DFT results

At the MACE-MPA-0 (machine-learned potential) level, Al3NbW2Ag2 (space group Pmm2) (at 3 GPa) shows a volume of 15.7 Å³ per atom. According to BLYP, Rb3FeH6 (space group #225) has a largest spin moment on one atom of 1.106 μB. According to r2SCAN+D3(BJ), C5H5BrClN (space group #29) (at 1.5 GPa) (remark: doubtful) has a hole mass (harmonic mean over directions) of 3.424 m_e. At the DFT-r2SCAN level, CoPdSi (space group #129) shows a density of states within about 0.2 eV of the Fermi level of 0.474 states/eV per atom.